DFT results

Calculations on diffusion of the pair of substitutional P and a vacancy on Si sites along the (114)[1-10] symmetric tilt grain boundary in C11b WSi2 with RPBE (remark: not checked against measurements) yield an energy of the defect at the boundary minus that of the same defect in bulk WSi2 of -1.54 eV.